First-principles data

HSE06 predicts that a zirconium atom occupying an aluminum lattice site complexed with a native nitrogen interstitial in wurtzite aluminum nitride (charge -1, spin 1/2, about C1 symmetry, nucleus: Al with 5 N at 1.93 to 2.01 Å, 3.76 Å from the atom with the most spin) (remark: this charge is never the stable one) has a ²⁷Al nuclear quadrupole coupling constant (NQCC) of 2.09 MHz, a η of 0.23, a spin-up minus spin-down electron count in the atom's Voronoi cell of 0.017 electrons, a spin-up minus spin-down s occupation in the atom's PAW sphere of 0.001 electrons, a p-projected spin magnetization within the atom's PAW sphere of 0.007 electrons and a d contribution to the site's PAW-sphere spin magnetisation of 0.007 electrons.

DD-PBE0 on HSE06 geometries predicts that a gallium atom occupying an aluminum lattice site complexed with an oxygen vacancy in theta-aluminum oxide (charge -1, spin 1/2, on the Al site with 4 O at a mean 1.77 Å and the O site with 3 Al at a mean 1.79 Å, about C1 symmetry, nucleus: Al with 5 O at 1.89 to 2.05 Å, with the most spin) (remark: the sign means little, as η is near 1) has a ²⁷Al nuclear quadrupole coupling constant (NQCC) of -4.77 MHz.